Computed values

Task: estimate the r²SCAN with a full core hole result for an O atom (neighbours Ga at 1.82 Å (which has 4 O), Zn at 1.93 Å (5 O), In at 2.26 Å (6 O)) in melt-quenched amorphous InGaZnO4 (quench rate 3 K/ps) (defect-free, quenched sample 2, rearranged to a lower form, 1 eV broadening, energy scale calibrated to ZnO's measured peak) (remark: such values missed their lab check; a learned potential made the glass).
Answer: rising-edge energy at 0.25 Mb in the O K-edge absorption spectrum 531.95 eV, O K-edge absorption centroid position in the 528–548 eV window 538.46 eV, O K-edge NEXAFS peak position (1st of 3) 534.9 eV, energy position of oxygen K-edge XANES peak 2 of 3 538.3 eV and O K-edge absorption peak energy (3rd of 3 peaks) 546.6 eV